Simulation summary

We ran harmonic transition-state theory on r2SCAN+rVV10//rev-vdW-DF2 on *Mo(NH)Cl + *H → *Mo(NH) + *HCl over Mo/N-terminated β-phase Mo2N(001) (remark: the same calculation in rev-vdW-DF2 missed its lab check on barriers; the program warned about an electronic state; probably too high; only an estimate, as no saddle converged) and found that its log10 k_fwd (s⁻¹ per site, unit coverages) at 200 °C is -18.9, its log10 k_fwd (s⁻¹ per site, unit coverages) at 300 °C is -13.0, its log10 k_fwd (s⁻¹ per site, unit coverages) at 400 °C is -8.9 and its log10 of the reverse rate constant in s⁻¹ at 300 °C, per site at unit coverages is 12.3. We ran DD-PBE0 on HSE06 geometries on the complex formed by a F interstitial and a F interstitial (F_i–F_i) in InGaZnO4 in No. 10 (Ga and Zn ordered in rows, charge -1, spin 1/2, about Cs symmetry, nucleus: O with 1 Ga at 1.97 Å and 3 In at 2.15 to 2.24 Å, 2.48 Å from the atom with the most spin, mean of 2 alike) (remark: this charge is never the stable one) and found that its a_iso(¹⁷O) is -9.56 MHz, its oxygen-17 anisotropic hyperfine constant b, defined by A∥ = a + 2b is -7.43 MHz, its oxygen-17 quadrupole coupling constant (QCC) is -1.20 MHz and its Voronoi spin population of the atom is 0.039 electrons. When the gas-phase dissociation ZnMe(OSiMe3)⁻ → Zn(OSiMe3) + CH3⁻ is calculated with ωB97M-V//ωB97X-D3(BJ) (remark: not checked against measurements; the ion is at best metastable), the fragmentation energy at 0 K is 3.18 eV. We ran PBEsol on the band of the Si-O stretch of OH bonded to Si (mixed with the motion of the slab's own bonds; the lower in wavenumber of 2 such; one mode per cell) at the reacting site before the step O-H* + SiH2I2 → O-SiH2I* + HI on OH-terminated amorphous SiO2 (4.1 OH nm⁻²) (1.5 nm² supercell) (remark: not checked against measurements; one small patch, and a learned potential made the glass; less sure, as it couples to atoms that were held) and found that its absolute IR intensity A per cell (E-field perpendicular to the surface) is 6.9 km/mol. When polar orthorhombic (Pca21) HfO2 ((111) film at -2% biaxial strain, uniform polarization reversal with oxygen crossing the cation planes, through Pbcm) is calculated with r²SCAN (remark: not checked against measurements), the barrier height for polarization switching is 165.8 meV per formula unit and the P_s = ΔP/2 along the c axis is 67.5 μC/cm². When the gas-phase dissociative ionization e⁻ + Ta(NtBu)(NH2) → Ta(NtBu)⁺ + NH2 + 2 e⁻ is calculated with r2SCAN-D4//ωB97X-D3(BJ) (remark: not checked against measurements; a ground state's spin is unsure), the minimum energy thermochemically required for the reaction at 0 K is 10.80 eV. When decomposition of adsorbed CHCHCCC to adsorbed CHCHC and adsorbed C2 on Ni/Si-terminated NiSi(111) is calculated with RPBE//rev-vdW-DF2 (remark: the surface itself rearranges), the transition-state energy relative to the adsorbed reactant is 1.75 eV. We ran PBEsol on rescaled r2SCAN geometries on a freestanding 1.26 nm thick membrane with (100) surface orientation, made of NiSi2 in No. 225 (9 atomic layers, symmetric Si termination) (remark: this method missed its lab check on elements' work functions) and found that its electron work function is 4.76 eV. When the gas-phase reaction [AlH2(NH2)]2 → 2 AlH2(NH2) is calculated with ωB97M-V//PBE0-D3(BJ) (remark: not checked against measurements), the ΔH_diss(298 K) is 232.9 kJ mol⁻¹, the free energy change ΔG for the reaction at 298 K, 1 bar is 177 kJ mol⁻¹, the free energy change ΔG for the reaction at 500 K, 1 bar is 139 kJ mol⁻¹ and the free energy change ΔG for the reaction at 700 K, 1 bar is 102 kJ mol⁻¹. We ran r2SCAN+rVV10 on the reaction Si-CH3 + HF → Si-F + CH4 of one molecule with one Si-CH3 bond in porous organosilica glass (SiCOH) with Me/Si = 2/3 (simulation cell: Si27C18O45H54) (minimum encountered when sampling such bonds) (remark: this method missed its lab check on reaction energies; the glass is a bond-switching model) and found that its ΔE_rxn (vs. free molecule + empty glass, by-product removed to the gas phase, negative = favourable) is -1.70 eV. We ran r2SCAN on HSE06 geometries on the complex formed by a H interstitial and an O monovacancy (H_i–V_O) in baddeleyite (ZrO2) (charge -2, spin 1/2, on the O site with 4 Zr at a mean 2.21 Å, about C1 symmetry, nucleus: Zr with 1 H at 1.98 Å and 6 O at 2.12 to 2.31 Å, 3.28 Å from the atom with the most spin) and found that its Voronoi spin population of the atom is 0.142 electrons. When bis(cyclopentadienyl)dihydridomolybdenum adsorbed on a full inhibitor layer of acetylacetone (enol) (bound by Hacac → C5H7O2* + ½ H2; 3.3 per nm²) on clean Mo(110) (1.54 nm² surface unit cell) is calculated with transition-state theory on optB88-vdW//r2SCAN+rVV10 (remark: not checked against measurements; with estimated vibrations), the Arrhenius activation energy of molecular desorption at 250 °C is 0.62 eV, the log10(k_des/s⁻¹) for molecular desorption at 150 °C is 9.6, the log10(k_des/s⁻¹) for molecular desorption at 250 °C is 11.1 and the log10(k_des/s⁻¹) for molecular desorption at 350 °C is 12.0. When the formation of [SrF(H2O)7]⁺ from [Sr(H2O)9]²⁺ and F⁻ in aqueous solution with release of 2 H2O is calculated with ωB97M-V/C-PCM//B3LYP-D4 with no outer waters (remark: the same calculation in ωB97M-V/SMD missed its lab check), the base-10 logarithm of the binding constant K at 25 °C is 10.6. When the O–Fe pair (neutral atoms, isolated) (lowest electronic state found, head-on collision, vs. center-of-mass energy) is calculated with scalar-relativistic CCSD(T) (remark: not checked against measurements), the turning-point distance for a collision energy of 1 eV is 1.254 Å, the turning-point distance for a collision energy of 3 eV is 1.208 Å, the turning-point distance for a collision energy of 10 eV is 1.092 Å, the turning-point distance for a collision energy of 30 eV is 0.927 Å, the turning-point distance for a collision energy of 100 eV is 0.720 Å and the turning-point distance for a collision energy of 300 eV is 0.548 Å. We ran RPBE on Ar on Co's site at the basal ⟨a⟩ edge dislocation in Co in P63/mmc (Burgers vector 1/3⟨11-20⟩, line along ⟨1-100⟩, glide plane (0001), one defect per 8.7 Å of line) (remark: the same calculation in r2SCAN missed its lab check in other metals) and found that its binding energy to the dislocation (positive = attractive) is 1.17 eV. When gaseous HfCl2(NMe2)⁺ (cation of: dichloro(dimethylamido)hafnium) is calculated with ωB97M-V//ωB97X-D3(BJ), the spin multiplicity of the lowest electronic state is 1. We ran DD-r2SCAN on a N monovacancy (V_N) in wurtzite AlN in No. 186 (M_tot = 0 μ_B at q = +3, M_tot = 1 μ_B at q = +2) (remark: such values missed their lab check) and found that its vertical transition energy for radiative electron capture, initial charge state +3 is 4.09 eV, its E_abs for electron photoemission to the conduction band from q = +2 (vertical) is 6.52 eV, its vertical optical emission energy, defect to valence band, charge +2 before capture is 0.13 eV and its E_abs for hole photoemission to the valence band from q = +3 (vertical) is 2.56 eV. When gaseous SnCl3(O2CH)⁻ (doublet, anion of: trichloro(formato)tin) is calculated with ωB97X-D3(BJ), the smallest chlorine–tin–oxygen angle is 85 °, the maximum Cl–Sn–O valence angle is 146 ° and the angle O-Sn-O is 52 °. We ran RPBE//rev-vdW-DF2 on the reaction CHCC* → CH* + C2* on Ru(10-15) (remark: not checked against measurements) and found that its ΔE of reaction with adsorbates at infinite separation is -0.44 eV. When C in place of one Al atom 2.1 Å below the Al/Co-terminated CoAl(110) surface (C relaxes off the site) is calculated with rev-vdW-DF2 (remark: this method missed its lab check on pure metals), the substitution energy of C for Al (C referenced to gas-phase CH4 minus 2 H2, Al to solid Al) is 3.96 eV and the segregation energy E_seg with respect to the same type of site at a depth of 4.1 Å (negative if this site is favoured) is -0.86 eV. We ran r2SCAN with HSE06 band edges on Mn on Si's site in diamond cubic Si in Fd-3m (in the growth that favours it most, with chemical potentials relative to the elements of -0.83 eV for Mn and 0 eV for Si) (remark: not checked against measurements) and found that its formation energy in the +1 charge state with the Fermi level at the valence band maximum is 2.48 eV, its formation energy in the 0 charge state with the Fermi level at the valence band maximum is 2.78 eV, its formation energy in the -1 charge state with the Fermi level at the valence band maximum is 3.61 eV, its formation energy in the -2 charge state with the Fermi level at the valence band maximum is 5.15 eV and its E_form (E_F at midgap) is 2.78 eV. When a 5-layer stack of BN in Ab Bc Ca Bc Cb stacking (site order: bottom to top, uppercase = anion) is calculated with LDA (remark: not checked against measurements), the interplanar spacing across the van der Waals gap between layers 1 and 2 from the bottom is 3.228 Å, the interplanar spacing across the van der Waals gap between layers 2 and 3 from the bottom is 3.232 Å, the interplanar spacing across the van der Waals gap between layers 3 and 4 from the bottom is 3.228 Å and the interplanar spacing across the van der Waals gap between layers 4 and 5 from the bottom is 3.248 Å. We ran r²SCAN on an As-on-O substitution (As_O) in beta-Ga2O3 (O site with Ga coordination number 4 and average bond distance 2.01 Å, supercell moment 0 μB for charge +5, 1 μB for charge +4) (remark: it has rearranged away from the named sites; the same atoms are lower as another defect; one charge is never the lowest (negative U); an unsure charge correction; from an extrapolated curve; such values missed their lab check) and found that its Franck–Condon relaxation energy in charge state +4 after a vertical transition from charge state +5 is 1.58 eV and its HR factor, q = +4, starting at the q = +5 geometry is 48. When the gas-phase dissociative electron attachment e⁻ + AlMeBr2 → AlBr2⁻ + CH3 is calculated with CCSD(T)//ωB97X-D3(BJ) (remark: not checked against measurements), the minimum energy thermochemically required for the reaction at 0 K is 1.01 eV.